According to PBEsol, RuPC (Pmm2) has a calculated energy gap of 0.0 eV.
According to PBE0@PBE, Ge2SiN4 (Cc) ((001) biaxial strain, ε = +1.5%) has a calculated energy gap of 4.5 eV.